First-principles data

We ran optB88-vdW on rev-vdW-DF2 geometries on an ordered monolayer of the carboxylic acid C12H25NO2 (R-COOH → RCOO* + H*, R = 11-aminoundecyl, H* on a surface anion) on adsorbate-free rutile-type SnO₂(110) (remark: this kind of calculation missed its lab check; sensitive to the slab's thickness; at one density or more, not every molecule is bonded to the surface; at one density or more, protons moved, so the layer isn't quite the equation's product) and found that its energetically most favorable coverage on a per-molecule basis (out of 2.33, 3.11 and 4.66) is 2.33 molecules/nm².
When the protolytic elimination of HF from TiH₃F + H₂ to form TiH₄ in the gas phase is calculated with ωB97M-V//ωB97X-D3(BJ) (remark: this method missed its lab check on transition metals' reaction enthalpies), the enthalpy of reaction at 298 K is 231.9 kJ/mol, the Gibbs free energy of the products relative to the reactants at 100 °C and 1 bar is 228.3 kJ/mol, the Gibbs free energy of the products relative to the reactants at 200 °C and 1 bar is 227.6 kJ/mol, the Gibbs free energy of the products relative to the reactants at 300 °C and 1 bar is 226.9 kJ/mol and the Gibbs free energy of the products relative to the reactants at 400 °C and 1 bar is 226.2 kJ/mol.
When the aqueous oxidation of the Ge-Si bond of Ge(OH)-Si at a corner of a ten-atom cage cut from silicon and capped with H, as on a (111) face, with Si elsewhere (a cluster model of SiGe) by HO2⁻ (1 M etchant, +3 explicit H2O, multi-step oxidation) is calculated with B3LYP-D4/C-PCM (remark: this method missed its lab check; ωB97M-V's barriers for Ge and SiGe are far above those from measured etch rates), the Gibbs free energy rise ΔG (25 °C, between the two barrier-defining points of ωB97M-V) is 13.5 kJ/mol.
We ran DFT-HSE06 on Au substituting for Al (Au(Al)) in AlN (charge +2, spin 1, about C3v symmetry, nucleus: Al with 4 N at 1.87 to 1.96 Å, 3.11 Å from the atom with the most spin, mean of 3 alike) (remark: the isotropic part lacks core polarization) and found that its smallest-magnitude principal value of the ²⁷Al hyperfine tensor is 1.52 MHz, its ²⁷Al principal hyperfine constant Aii (middle in magnitude) is 1.97 MHz and its principal ²⁷Al hyperfine coupling of largest magnitude is 2.78 MHz.